Computed values

DFT (r2SCAN) predicts that Ni2Pd5 (space group C2/c) has an on-site magnetic moment m_Ni of 1.19 Bohr magnetons.
r2SCAN+rVV10 gives Cs2 Rh1 Se2 (space group Immm, No. 71) a V/N of 32 Å³/atom.
DFT (r2SCAN) gives tricalcium orthophosphate (space group R-3m, No. 166) an elastic constant C11 of 182 GPa, an elastic constant C12 of 72.3 GPa, an elastic constant C13 of 67.7 GPa, an elastic constant C33 of 249 GPa, an elastic constant C44 of 35.1 GPa and an elastic constant C14 of -4.3 GPa.
r2SCAN+rVV10 gives Br6 Cs1 In2 Sc1 (space group P2_1/c, No. 14) a shortest Sc–Br distance of 2.64 Å, a shortest In–Br distance of 3.08 Å and a shortest Cs–Br distance of 3.56 Å.
DFT (r2SCAN) gives B4 Co1 Hf1 (space group Cmmm, No. 65) a net spin moment of 0.0 μ_B/atom.
r2SCAN+rVV10 predicts that Ge2 La5 Te2 (space group Cmce, No. 64) has a mean Bader basin volume V_Bader of La of 25.5 Å3, a mean Bader basin volume V_Bader of Ge of 32.6 Å3 and a mean Bader basin volume V_Bader of Te of 42.8 Å3.
DFT (r2SCAN) predicts that Cu3 Ge1 S3 Se1 (space group Cm, No. 8) has an electric field gradient V_zz at Ge of -0.28 ×10²¹ V/m², a η of the EFG at Ge of 0.10, a Ge quadrupolar coupling constant C_Q (absolute value) of 1.33 MHz, a highest-frequency Ge NQR line of 0.221 MHz, an electric field gradient V_zz at Se of 28.5 ×10²¹ V/m² and a η of the EFG at Se of 0.10.
DFT (r2SCAN) gives 99Ru Mössbauer spectroscopy of TiNiSi-type ScRuSi an isomer shift (IS) at the Ru site relative to Ru metal of -0.17 mm/s, a Ru quadrupole coupling constant of 0.31 mm/s, an electric field gradient V_zz at Ru of 4.04 ×10²¹ V/m² and a η of the EFG at Ru of 0.31.
DFT (r2SCAN) predicts that Ba2 Sn3 Zn6 (space group P-62m, No. 189) has an imaginary part of the interband dielectric function at 0.5 eV of 6.8, an imaginary part of the interband dielectric function at 0.75 eV of 11, an imaginary part of the interband dielectric function at 1 eV of 24, an imaginary part of the interband dielectric function at 1.25 eV of 25, an imaginary part of the interband dielectric function at 1.5 eV of 25 and an imaginary part of the interband dielectric function at 2 eV of 28.
hybrid DFT (HSE06) gives Na1 O12 P4 Tb1 (space group P2_1/c, No. 14) (remark: 4f levels left out) a calculated direct band gap of 7.71 eV.
DFT (r2SCAN) gives Ca3NiZn2 (space group Pnma) a mean Bader basin volume V_Bader of Ca of 16.9 Å3, a mean Bader basin volume V_Bader of Ni of 26.3 Å3 and a mean Bader basin volume V_Bader of Zn of 36.7 Å3.
r2SCAN+rVV10 predicts that Mn1 Sc1 Te3 Tl1 (space group Cmcm, No. 63) has a shortest Mn–Te distance of 2.66 Å, a shortest Sc–Te distance of 2.96 Å and a shortest Tl–Te distance of 3.49 Å.
DFT (r2SCAN) gives Mg2 Ni3 Si5 (space group Cmc2_1, No. 36) a Fermi-level DOS projected onto Ni 3d orbitals (per eV per Ni atom) of 0.21 and a Fermi-level DOS projected onto Si 3p orbitals (per eV per Si atom) of 0.24.
DFT (r2SCAN) gives Ga3 Ge2 La3 Zn1 (space group P-62m, No. 189) an average interband contribution to Im(ε) in the 800–2500 nm range of 45.
DFT (r2SCAN) gives Ga1 In1 Sr1 (space group C2/m, No. 12) an elastic constant C46 of 1.3 GPa.
DFT (r2SCAN) gives Ce1 Ga1 Rh1 (space group Pnma, No. 62) an electric field gradient V_zz at Rh of 6.38 ×10²¹ V/m², a η of the EFG at Rh of 0.32, an electric field gradient V_zz at Ga of -4.75 ×10²¹ V/m², a η of the EFG at Ga of 0.96, a Ga quadrupolar coupling constant C_Q (absolute value) of 19.6 MHz and a highest-frequency Ga NQR line of 11.2 MHz.